When As on P's site in Mg2Sn2As3P in C2 (in the growth that favours it most) is calculated with r2SCAN+rVV10 with HSE06 band edges, the formation energy with Fermi level in mid gap is 0.00 eV.

We ran PBE0 on the V_O–Al_Ge center in rutile germanium oxide and found that its transition level above valence band (+1/-1) is 3.34 eV.